First-principles data

Pb6SSe4Te in P1, triclinic, neutral S-on-Pb antisite defect (S_{Pb}) (next to 6 Se), 36 atoms/cell
functional: DFT-r2SCAN
net spin moment of the cell: 2 μB
largest spin moment on one atom: 0.598 μB

Y2Pt3CuGe4 in P-4m2, tetragonal
functional: DFT-HSE06
density of states within about 0.4 eV of the Fermi level: 0.333 states/eV per atom

PbO in P63mc, hexagonal
functional: DFT-r2SCAN
remark: doubtful: it includes the strain energy of another functional's geometry
formation energy: -1.18 eV/atom
expt.: PbO (litharge, P4/nmm): formation enthalpy = -217.3 kJ/mol (298 K)

A15 Nb3Al in Pm-3n, cubic, Ag incorporated on the Al sublattice (Ag_{Al}), sublattice concentration 1/8
functional: DFT-HSE06
density of states within about 0.4 eV of the Fermi level: 0.931 states/eV per atom

ScAuIn5 in P4/mmm, tetragonal, Al incorporated on the In sublattice (Al_{In}) (11-fold site), sublattice concentration 1/20
functional: SG4
remark: doubtful: it includes the strain energy of another functional's geometry
substitution energy: 0.06 eV

MgZn5STe3Se2 in Pm, monoclinic
functional: DFT (LDA)
remark: doubtful: it includes the strain energy of another functional's geometry
formation energy: -0.50 eV/atom

In3GaAs4 in P3m1, trigonal, Si incorporated on the Ga sublattice (Si_{Ga}), sublattice concentration 1/4
functional: DFT-r2SCAN
lattice constant a: 4.248 Å
lattice constant c: 13.88 Å
mean distance from the doped site to its 4 nearest neighbours: 2.471 Å
change in volume per atom: 0.084 %

Mn3B2 in P4/mbm, neutral Mn vacancy (4-fold site), 40-atom cell, Mn-rich
functional: DFT-PBEsol
formation energy: 1.95 eV